Computed values

With PBEsol, we obtain for zinc-blende cadmium sulphide (F4̄3m) (at a pressure of 4 GPa) (remark: doubtful) a relative permittivity εr (electronic contribution, averaged over directions) of 6.468 and a direction-averaged n(0) of 2.543. Measurements on CdS (hawleyite, F-43m) at ambient pressure find a refractive index of 2.5 (at 589 nm). Measurements on CdS (zincblende, F-43m) at ambient pressure find an electronic permittivity of 5.27.

With MACE-MPA-0 (machine-learned potential), we obtain for Ge₄SiSn (P3m1) (-0.75% equibiaxial strain in (112̄0)) a frequency of the lowest Γ-point optical mode (negative values denote imaginary frequencies) of 51.39 1/cm.

Calculations on Ru₅Ta₃W₂ (P2/m) (-1% equibiaxial strain in (001)) with PBE yield a cell parameter a of 6.898 Å, a b-axis lattice constant of 2.971 Å, a length of lattice vector c of 7.630 Å, a mass density of 15.18 g/cm3, an avg. NN distance rNN of 2.639 Å and a min. Ru–1NN distance of 2.625 Å.

With PBE0@PBE, we obtain for germanium difluoride (GeF₂) (Pnma) (+3% equibiaxial strain in (010)) a theoretical energy gap of 5.94 eV.